First-principles data

With r2SCAN+D3(BJ), we obtain for a neutral S vacancy (site 5 of 5) in Zr2Sn2S7Se (Pm) (24-atom cell) a mean outward displacement of first-shell atoms from the defect site of 0.145 Å and a greatest distance moved by any host atom of 0.447 Å. With r2SCAN+rVV10, we obtain for a neutral bromine-site vacancy (v_Br) (next to 3 V) in V2MnBr6 (C2/m, #12) (supercell of 27 atoms) (remark: not the ground state) a mean outward displacement of first-shell atoms from the defect site of -0.027 Å and a greatest distance moved by any host atom of 0.091 Å. Calculations on a neutral palladium-site vacancy (V_Pd) (next to 4 Au, 5 Pd and 3 Zr) in ZrPd6Au2 (C2/m, #12) (supercell of 36 atoms) with r2SCAN yield a mean outward displacement of first-shell atoms from the defect site of -0.037 Å and a greatest distance moved by any host atom of 0.083 Å. With r2SCAN, we obtain for a neutral rhodium-site vacancy (V_Rh) (site 1 of 3) in Sr2IrRh4Sb3 (P-4m2, #115) (supercell of 30 atoms) a mean outward displacement of first-shell atoms from the defect site of -0.096 Å and a greatest distance moved by any host atom of 0.111 Å. Calculations on a neutral gold-site vacancy (V_Au) (next to 12 Au) in Au4Cu (I4/mmm, #139) (supercell of 25 atoms) with r2SCAN yield a mean outward displacement of first-shell atoms from the defect site of -0.053 Å and a greatest distance moved by any host atom of 0.059 Å. With r2SCAN, we obtain for a neutral copper-on-palladium antisite defect (Cu_Pd) (12-fold site) in Pd5CuAs (P4/mmm, #123) (supercell of 28 atoms) a mean outward displacement of first-shell atoms from the defect site of -0.030 Å and a greatest distance moved by any host atom of 0.061 Å. Calculations on a neutral Zr-on-Ru antisite in Zr2RuZn3 (R-3m) (24-atom cell) with r2SCAN yield a mean outward displacement of first-shell atoms from the defect site of 0.058 Å and a greatest distance moved by any host atom of 0.101 Å. With r2SCAN+rVV10, we obtain for a neutral selenium-site vacancy (V_Se) (site 4 of 4) in WTiMo2Se8 (Imm2, #44) (supercell of 24 atoms) a mean outward displacement of first-shell atoms from the defect site of 0.218 Å and a greatest distance moved by any host atom of 0.542 Å. Calculations on a neutral Sc vacancy (site 1 of 3) in LaSc3O6 (R3) (40-atom cell) with HSE06 yield a mean outward displacement of first-shell atoms from the defect site of 0.185 Å and a greatest distance moved by any host atom of 0.628 Å. Calculations on a neutral copper-site vacancy (V_Cu) (site 2 of 3) in Cu6NbWTe8 (P-4m2, #115) (supercell of 32 atoms) with r2SCAN yield a mean outward displacement of first-shell atoms from the defect site of -0.028 Å and a greatest distance moved by any host atom of 0.044 Å. Calculations on a neutral selenium-on-tellurium antisite defect (Se_Te) in SrLaTeSe (R3m, #160) (supercell of 28 atoms) with r2SCAN yield a mean outward displacement of first-shell atoms from the defect site of -0.127 Å and a greatest distance moved by any host atom of 0.164 Å. Calculations on a neutral molybdenum-on-tungsten antisite defect (Mo_W) in ordered W0.5Mo0.5Rh (I4/mmm, #139) (supercell of 32 atoms) with r2SCAN yield a mean outward displacement of first-shell atoms from the defect site of 0.000 Å and a greatest distance moved by any host atom of 0.007 Å.